Calculations on rhombohedral ScTaC (space group R-3m) with r²SCAN yield an enthalpy of formation of -0.56 eV atom⁻¹.
Calculations on TiSi2O6 (space group C2/c) with r²SCAN yield a mean sound velocity (Debye average) of 5.27 km s⁻¹, a fastest elastic wave speed in any crystal direction of 8.73 km s⁻¹, a lowest elastic wave velocity along any direction of 4.31 km s⁻¹, a characteristic acoustic impedance of the polycrystalline material of 25.8 MRayl and a Cahill's glass limit of the phonon thermal conductivity at room temperature of 1.43 W/mK.
Calculations on monoclinic Sc2Mn3Al (space group C2) with r²SCAN yield a bulk modulus K of 71 GPa.
With r²SCAN, we obtain for famatinite-type Cu3AsSe4 a net magnetization of 0.00 μB/atom.
Calculations on hexagonal Hf9Mo4Fe (space group P63/mmc) with r²SCAN yield a bulk modulus K of 136 GPa.
With the Boltzmann equation for a metal (r2SCAN, scaled by Ziman's formula, with PBEsol's spin-orbit correction), we obtain for tetragonal Pd5CdSb (space group P4/mmm) a ρ_ph(77 K) from Ziman's formula (r2SCAN, with any SOC correction) of 1.48 μΩ-cm.
With optB86b-vdW, we obtain for TaGa2 (space group Cmmm) a mass per unit volume of 11.02 g/cm^3, a decomposition energy (negative if stable) of 81 meV per atom and a total DOS at the Fermi energy of 0.35 per eV per atom.
Calculations on PdCr2O6 (space group Pnnm) with r2SCAN+U yield a volume of 10.3 Å3/atom.